At the WC level, CuRuRhNiAl4 (space group Pm, no. 6) (2/2 superlattice) (remark: doubtful: it includes the strain energy of another functional's geometry) shows an energy of formation of -0.67 eV per atom.
At the SevenNet-0 (machine-learned potential) level, Co2Ni2GeSi3 (space group Pm, no. 6) shows an energy of formation of -0.48 eV per atom.
According to PET-OMat-S (machine-learned potential), Nb4AlGaC2 (space group P-6m2, no. 187) (1/1 superlattice) has an energy of formation of -0.54 eV per atom.
At the DFT-PBEsol level, K2Cd2PSb (space group P3m1, no. 156) (remark: doubtful: it includes the strain energy of another functional's geometry) shows an energy of formation of -0.24 eV per atom.
At the DFT-r2SCAN level, PdRuCo8 (space group P2/c) (2 + 2 superlattice) (remark: doubtful: it includes the strain energy of another functional's geometry) shows an energy of formation of 0.09 eV per atom.
According to DFT-r2SCAN, an isolated sheet of HfSTe (remark: doubtful: it includes the strain energy of another functional's geometry) has an energy of formation of -1.20 eV per atom.
According to DFT-PBEsol, RhNiCu (space group P3m1) has an energy of formation of 0.07 eV per atom.
According to DFT-PBEsol, BaSrMoWO6 (space group P4mm, no. 99) (1/1 superlattice) has an energy of formation of -2.51 eV per atom.
According to WC, In3PSb2 (space group P3m1, no. 156) has an energy of formation of -0.07 eV per atom.
At the DFT-PBEsol level, CuAu-ordered GaInSb2 (space group P-4m2) (remark: doubtful: it includes the strain energy of another functional's geometry) shows an energy of formation of -0.08 eV per atom.
According to MACE-MPA-0 (machine-learned potential), TaNbC2 (space group Pmm2, no. 25) has an energy of formation of -0.23 eV per atom.
According to WC, NbSiC2 (space group P63mc, no. 186) (remark: doubtful: it includes the strain energy of another functional's geometry) has an energy of formation of 0.10 eV per atom.
At the PBE+D3(BJ) level, TaSnSe4 (space group P2/m, no. 10) shows an energy of formation of -0.54 eV per atom.
According to DFT-PBE, Cu4TiS4 (space group I-42m, no. 121) has an energy of formation of -0.62 eV per atom.
According to optB86b-vdW, an isolated sheet of SnSSe has an energy of formation of -0.37 eV per atom.
At the PBE+D3(BJ) level, NbMoSe2S2 (space group P3m1, no. 156) (4/4 superlattice) shows an energy of formation of -0.91 eV per atom.
According to MACE-MPA-0 (machine-learned potential), TaNb3C4 (space group Pmm2, no. 25) has an energy of formation of -0.48 eV per atom.
At the PET-OMAD-S (machine-learned potential) level, AlBP2 (space group P3m1) shows an energy of formation of -0.21 eV per atom.
At the PET-OMAD-S (machine-learned potential) level, KSnP (space group P63mc) shows an energy of formation of -0.37 eV per atom.
According to DFT-PBE, PtPdGe2 (space group Pmn21, no. 31) has an energy of formation of -0.47 eV per atom.
According to DFT (LDA), HgZnSe2 (space group R3m, no. 160) has an energy of formation of -0.41 eV per atom.
According to SevenNet-0 (machine-learned potential), NbRu2Al (space group P4/mmm, no. 123) has an energy of formation of -0.61 eV per atom.
At the DFT (LDA) level, BaSrCd4As4 (space group P-3m1) (1 + 1 superlattice) (remark: doubtful: it includes the strain energy of another functional's geometry) shows an energy of formation of -0.66 eV per atom.
According to DFT-PBE, HfMgZn4 (space group F-43m, no. 216) (1/1 superlattice) has an energy of formation of -0.07 eV per atom.
At the DFT-PBEsol level, ZrTiSi2N4O2 (space group P1) (1 + 1 superlattice) shows an energy of formation of -1.83 eV per atom.
At the PET-OMat-S (machine-learned potential) level, Ni2In-type MnNiGe shows an energy of formation of -0.24 eV per atom.
According to rSCAN, CoPdNi2Ge2Si2 (space group Pmm2) (1 + 1 superlattice) (remark: doubtful: it includes the strain energy of another functional's geometry) has an energy of formation of -0.24 eV per atom.
According to MACE-MPA-0 (machine-learned potential), AgAuPdSn (space group Pmn21, no. 31) has an energy of formation of -0.21 eV per atom.
According to PET-MAD-S 1.6 (machine-learned potential), PbSnSTe (space group R3m, no. 160) has an energy of formation of -0.45 eV per atom.
At the PBE+D3(BJ) level, an isolated sheet of InGaTe2 shows an energy of formation of -0.19 eV per atom.
At the PET-OMat-S (machine-learned potential) level, TaVCN (space group Pmn21, no. 31) (1/1 superlattice) shows an energy of formation of -0.75 eV per atom.
According to revPBE, In2GaSb3 (space group P3m1, no. 156) (remark: doubtful: it includes the strain energy of another functional's geometry) has an energy of formation of -0.16 eV per atom.